Simulation summary

## InGaB2N4 [I-42m, No. 121], (110) in-plane biaxial strain of +1.6%
DFT (PBEsol) results
remark: without LO-TO splitting
top optical phonon: 879 cm⁻¹

## CdAu2Sn [Fm-3m, No. 225]
HISS+SOC results
lowest optical phonon at the zone centre (negative if imaginary): 53.29 cm⁻¹